Calculated properties

crystal, case, theory, remark, result
bare Mo(110), "Cl atom (in ClH2Si; bonded to Si) of the adsorbed product of the step SiH2Cl2 → SiH2Cl* + Cl*, coverage 0.89 per nm²", PBEsol ΔSCF on r2SCAN+rVV10 geometries, not checked against measurements; the product may have lower forms, Cl 2p3/2 core-level shift (CLS) from Cl bound to Si in gas-phase SiH₂Cl₂ after conversion to the vacuum scale by adding the adsorbate-free surface's work function -2.44 eV
amorphous SiO₂ with 4.1 OH groups/nm², "Cl atom (in a molecule with no bond to the surface; bonded to Si; accepting 2 H bonds from O) of intact adsorbed SiMe3Cl, 0.69 nm⁻² coverage", PBEsol ΔSCF on r2SCAN+rVV10 geometries, "not checked against measurements; one small patch, and a learned potential made the glass; the surface is metastable, as it has a lower form", ΔBE(Cl 2p3/2) relative to gas-phase (CH3)3SiCl (Cl bonded to Si) 0.07 eV
bare C54-TiSi2(001), "Cl atom (in Cl4Ta; bonded to Ta, and to Ti of the surface; Cl-Ta 2.53 Å, Cl-surface Ti 2.90 Å) of reacted TaCl5 (split into Cl4Ta (on Si and Ti) and Cl (on Ti)), coverage 0.64 per nm²", PBEsol ΔSCF on r2SCAN+rVV10 geometries, "not checked against measurements; the thin slab distorts; the surface is metastable, as it has a lower form; other products may be lower", Cl 2p3/2 CLS w.r.t. site-averaged Ta-bound Cl in TaCl₅(g) (adsorbate-free surface WF added) -3.24 eV
uncovered (0001) face of ruthenium, "Cl atom (bonded to Ti, and to 2 Ru of the surface; one of 2 alike) of intact adsorbed TiCl4, 0.99 nm⁻² coverage", RPBE ΔSCF on r2SCAN+rVV10 geometries, not checked against measurements, Cl 2p3/2 core-level shift (CLS) from Cl bound to Ti in gas-phase TiCl₄ after conversion to the vacuum scale by adding the adsorbate-free surface's work function -2.09 eV
hydrogen-passivated Si(100)-2×1 surface with a single H on every dimer atom, "Cl atom (bonded to Zr; one of 4 alike) of intact adsorbed ZrCl4, 0.85 nm⁻² coverage", PBEsol ΔSCF on r2SCAN+rVV10 geometries, not checked against measurements, Cl 2p3/2 XPS chemical shift referenced to the Cl atom bonded to Zr in the free ZrCl₄ molecule -1.79 eV
bare a-Al₂O₃, "Cl atom (in Cl3Ti; bonded to Ti, and to Al of the surface) of reacted TiCl4 (split into Cl3Ti (on Al and O) and Cl (on Al)), 0.90 nm⁻² coverage", HSE06 ΔSCF on r2SCAN+rVV10 geometries, "not checked against measurements; one small patch, and a learned potential made the glass; other products may be lower", Cl 2p3/2 XPS chemical shift referenced to the Cl atom bonded to Ti in the free TiCl₄ molecule -0.14 eV
"β-Si₃N₄(0001) (6.0 NH₂/nm², 6.0 NH/nm²)", "Cl atom (bonded to Al; accepting 2 H bonds from N) of intact adsorbed AlMe2Cl, 0.67 nm⁻² coverage", PBEsol ΔSCF on r2SCAN+rVV10 geometries, not checked against measurements, core-level Cl 2p3/2 binding-energy shift (relative to Cl bonded to Al in gaseous AlMe2Cl) -2.75 eV
bare m-HfO₂(001) surface, "Cl atom (bonded to Hf of the surface) of reacted MoO2Cl2 (split into ClMoO2 (on Hf and O) and Cl (on Hf)), 0.95 nm⁻² coverage", PBEsol ΔSCF on r2SCAN+rVV10 geometries, "not checked against measurements; the surface is metastable, as it has a lower form; other products may be lower", Cl 2p3/2 XPS chemical shift referenced to the Cl atom bonded to Mo in the free MoO₂Cl₂ molecule -2.95 eV
bare a-InGaZnO₄, "Cl atom (bonded to Ga of the surface) of reacted BCl3 (split into BCl2 (on O and Zn) and Cl (on Ga)), 0.86 nm⁻² coverage", HSE06 ΔSCF on r2SCAN+rVV10 geometries, "not checked against measurements; one small patch, and a learned potential made the glass; other products may be lower", Cl 2p3/2 XPS chemical shift referenced to the Cl atom bonded to B in the free BCl₃ molecule -2.10 eV
bare Ir(111), "Cl atom (in Cl2In; bonded to In, and to Ir of the surface) of reacted InCl3 (split into Cl2In (on Ir) and Cl (on Ir)), coverage 0.98 per nm²", RPBE ΔSCF on r2SCAN+rVV10 geometries, not checked against measurements; other products may be lower, Cl 2p3/2 core-level shift (CLS) from Cl bound to In in gas-phase InCl₃ after conversion to the vacuum scale by adding the adsorbate-free surface's work function -2.71 eV
bare RuAl(110) surface, "Cl atom (in Cl3OW; bonded to W, and to Al and 2 Ru of the surface) of reacted WOCl4 (split into Cl3OW (on Al and Ru) and Cl (on Al and Ru)), 1.00 nm⁻² coverage", PBEsol ΔSCF on r2SCAN+rVV10 geometries, not checked against measurements; other products may be lower, Cl 2p3/2 core-level shift (CLS) from Cl bound to W in gas-phase WOCl₄ after conversion to the vacuum scale by adding the adsorbate-free surface's work function -2.18 eV
"AlN(0001), with NH2 on three in four of the top Al atoms and NH3 on the rest", "Cl atom (bonded to B; accepting 2 H bonds from N; one of 3 alike) of intact adsorbed BCl3, coverage 1.00 per nm²", HSE06 ΔSCF on r2SCAN+rVV10 geometries, not checked against measurements; the slab has an unscreened polarization field, Cl 2p3/2 XPS chemical shift referenced to the Cl atom bonded to B in the free BCl₃ molecule -3.91 eV
"clean NiSi(010) (Pnma setting, b the shortest axis)", "Cl atom (in ClH2Si; bonded to Si, and to Ni of the surface) of reacted SiH2Cl2 (split into ClH2Si (on Ni and Si) and Cl (on Si)), 0.89 nm⁻² coverage", PBEsol ΔSCF on r2SCAN+rVV10 geometries, "not checked against measurements; the thin slab distorts; the surface is metastable, as it has a lower form; other products may be lower", Cl 2p3/2 core-level shift (CLS) from Cl bound to Si in gas-phase SiH₂Cl₂ after conversion to the vacuum scale by adding the adsorbate-free surface's work function -2.28 eV